unsupported (001) nanosheet comprising 3 cationic layers of m-Hf0.5Zr0.5O2 (P21/c), Hf and Zr in alternate planes, bare by r2SCAN+rVV10 (remark: not checked against measurements) -> energy of the crystal that it was cut from relative to the bulk monoclinic (P21/c) phase 0.4 meV per cation
vacuum-separated ZrO2 (100) slab containing 6 cation planes and constructed from the non-centrosymmetric orthorhombic structure (space group Pca2_1), polar axis c, with 1 × (O added as a peroxide) on each face per 26 Å² cell by r2SCAN+rVV10 (remark: not checked against measurements) -> energy of the crystal that it was cut from relative to the bulk monoclinic (P21/c) phase 34.8 meV per cation
t-HfO2 (110) slab in vacuum (P42/nmc, 2 cation layers), indexed on a 3.6 × 3.6 × 5.2 Å cell, bare, held to its symmetry by HSE06 on r2SCAN+rVV10 geometries (remark: not checked against measurements) -> energy of the crystal that it was cut from relative to the bulk monoclinic (P21/c) phase 154.7 meV per cation